Cr2Te4O11 (space group P21/c) by r²SCAN+U -> splitting between the top valence band and the next same-spin band 0.00 eV
Nb$_2$V$_3$Cr (space group R$\bar{3}$m) by r²SCAN -> Nb 4d orbital occupancy per atom 4.2, normalized first moment of the occupied Nb 4d projected density of states about E$_F$ -1.60 eV, V 3d orbital occupancy per atom 3.9, normalized first moment of the occupied V 3d projected density of states about E$_F$ -1.34 eV, Cr 3d orbital occupancy per atom 5.2, normalized first moment of the occupied Cr 3d projected density of states about E$_F$ -1.39 eV
Sc2Co3Ge4 (space group Cmce) by r²SCAN -> avg. Bader vol. (Sc) 10.8 Å3, avg. Bader vol. (Co) 13.3 Å3, avg. Bader vol. (Ge) 17.2 Å3
Rb3KHg2F9 (space group P-3m1) by r²SCAN -> magnetization 0.040 T, spin polarisation at the Fermi level -100 %